Calculated properties

Within rev-vdW-DF2, adsorbed Cl on Cl-precovered (8.9 nm⁻²) Si-terminated IrSi(011) (cell axes ordered b < a < c) (simulation cell of 1.57 nm² in the surface plane) is found to have a shortest interfacial Cl–Si bond, adsorbate Cl to surface Si of 2.07 Å.